DFT results

Q: What does r2SCAN meta-GGA give for YCo3ZnB (P6/mmm)?
A: The per-atom electron population of the occupied Y(4d) states is 2.3, the band center ε_4d − EF of occupied Y states is -2.61 eV, the per-atom electron population of the occupied Co(3d) states is 7.9, the band center ε_3d − EF of occupied Co states is -2.08 eV, the per-atom electron population of the occupied Zn(3d) states is 9.9 and the band center ε_3d − EF of occupied Zn states is -7.36 eV.

Q: What does r²SCAN+rVV10 give for U3ZnRb2S8 (#160)?
A: The per-atom electron population of the occupied Rb(4p) states is 6.0, the centre of gravity of the occupied Rb 4p states with respect to the top of the valence band is -11.31 eV, the per-atom electron population of the occupied Zn(3d) states is 10, the centre of gravity of the occupied Zn 3d states with respect to the top of the valence band is -7.43 eV, the per-atom electron population of the occupied U(6d) states is 2.3 and the per-atom electron population of the occupied U(5f) states is 2.9.

Task: estimate the r²SCAN+U result for NpInMgCl6 (#163).
Answer: per-atom electron population of the occupied Cl(3p) states 5.5 and centre of gravity of the occupied Cl 3p states with respect to the top of the valence band -3.15 eV

Q: What does r2SCAN meta-GGA give for NiZrScSi2 (#12)?
A: The per-atom electron population of the occupied Si(3p) states is 3.1 and the band center ε_3p − EF of occupied Si states is -3.25 eV.